amorphous Hf53W28Ge12Ti7 oxide by r2SCAN+rVV10 (remark: a learned potential made the glass; the cells have voids) → electronic dielectric constant 3.84, static dielectric constant 15.5
amorphous Hf44Ba27Si20Al9 oxide by r2SCAN (remark: a learned potential made the glass) → static dielectric constant 12.348
a-O66.67Si33.33, Co at an interstitial site (Co_i), mean value for the sites sampled by HSE06 (remark: this method failed its lab check; a learned potential made the glass; HSE06 spreads holes too much in silica) → effective correlation energy U (charge +1) 3.00 eV
amorphous Hf70Ta16Si14 oxide by r2SCAN (remark: a learned potential made the glass) → static dielectric constant 15.169